Calculated properties

Crystal; System; Method; Remark; Result
otherwise H-passivated Si(001)-2×1 surface with rebonded SB steps; reaction BH3(g) → BH2* + H* (dissociative adsorption) at the two atoms of the upper terrace's last dimer (bare Si and bare Si), 4.73 nm² surface cell; HSE06-D3(BJ)//r2SCAN+rVV10; not checked against measurements; "energy of adsorption before reaction, with negative values for bound states -2.21 eV; energy of reaction, from isolated reactants to product -2.14 eV"
alpha-cristobalite SiO2 (101) surface, single silanol coverage 4.9 /nm²; "reaction O-SiMe3* + AlCl3 → O-AlCl2* + SiMe3Cl (inhibitor's displacement; following O-H* + SiMe3(NMe2) → O-SiMe3* + HNMe2; the grafted Si is bonded to one O of the surface), 1.63 nm² surface cell"; r2SCAN+rVV10; not checked against measurements; "energy of adsorption before reaction, with negative values for bound states -1.66 eV; energy of reaction from isolated reactants to isolated products, at the best site identified -0.97 eV"